Calculated properties

1. Sr2In3Ge (Pmm2): r2SCAN principal EFG component Vzz at the Ge site -5.54 ×10²¹ V/m², Ge quadrupolar asymmetry parameter ηQ 0.94, magnitude of CQ(Ge) 26.3 MHz, highest-frequency Ge NQR line 4.05 MHz